Formula  Space group  Functional  Result
monoclinic C7H6N2S  P21/m  r2SCAN+rVV10  calculated minimum direct band gap 3.50 eV
LaYSb2O8  I-4  r2SCAN meta-GGA  zz component of the La electric-field-gradient tensor in its principal axis system -2.92 ×10²¹ V/m²; η_Q(La) 0.00; magnitude of the La quadrupole coupling constant 14.6 MHz; frequency of the uppermost La NQR line 3.12 MHz; zz component of the Y electric-field-gradient tensor in its principal axis system -0.113 ×10²¹ V/m²; η_Q(Y) 0.00
tetragonal NaCaHgF6  P42nm  r2SCAN meta-GGA  average volume per atom 15.3 A^3/atom
trigonal YPdPtIn  P-3m1  r2SCAN meta-GGA  bulk modulus K 120 GPa
trigonal CaBeSbH  P3m1  r2SCAN+SOC  spin-orbit split-off energy 0.52 eV; valence-band spin splitting 0.00 meV; magnitude of the conduction-band spin splitting 0.00 meV
tetragonal Sc5AgZn4  P4/mmm  r2SCAN meta-GGA  Sc-3d N(E_F) per eV per Sc atom 1.12; Ag-4d N(E_F) per eV per Ag atom 0.058; Zn-3d N(E_F) per eV per Zn atom 0.020
tetragonal HfCo2SiB  I4mm  r2SCAN meta-GGA  optical absorption per unit volume of a small spherical particle in water between 400 and 700 nm 17 μm²/μm³; optical absorption per unit volume of a small spherical particle in water between 700 and 1350 nm 5.0 μm²/μm³
triclinic Li2TlMnCl8  P-1  r2SCAN+U  absolute local spin moment on Mn including SOC 3.80 Bohr magnetons; total spin magnetic moment with spin-orbit coupling 4.00 μB per formula unit
tetragonal CaPt3P  P4mm  r2SCAN meta-GGA  total DOS at the Fermi energy calculated with SOC 0.50 per eV per atom; cohesive energy E_c including the spin-orbit interaction 5.11 eV atom⁻¹
K2CrWN4  P1  r2SCAN meta-GGA  m*_DOS (electrons) 1.2 m_e; effective density of states at the conduction band edge at room temperature 3.4e+19 cm⁻³; energy offset of the next same-spin conduction band 0.02 eV; effective hole mass 1.2 m_e; density of states effective mass of holes 2.1 m_e; effective density of states for holes at room temperature 7.6e+19 cm⁻³
L12 Ni3Pd  -  r2SCAN+SOC  local orbital moment on Ni for spin quantisation along the a axis 0.060 Bohr magnetons; local orbital moment on Pd for spin quantisation along the a axis 0.024 Bohr magnetons
monoclinic Ag3HfF9  Cc  HSE06 hybrid DFT  max. abs. magnetic moment per Ag atom (within atomic spheres) 0.59 Bohr magnetons; max. abs. magnetic moment per F atom (within atomic spheres) 0.23 Bohr magnetons
NbZnGa  P4/nmm  r2SCAN meta-GGA  interband ε_2 averaged over 800–2500 nm 33
YMgCo  Cmcm  r2SCAN meta-GGA  mean Bader charge on yttrium atoms 1.48 e; mean Bader charge on magnesium atoms 0.13 e; mean Bader charge on cobalt atoms -1.61 e
tetragonal ThCo9Si2  I41/amd  r2SCAN meta-GGA  logarithmic derivative of the magnetic moment with respect to volume 1.23; B 159 GPa
MnNi9Ge2  P4/mmm  r2SCAN meta-GGA  N(E_F) 0.63 per eV per atom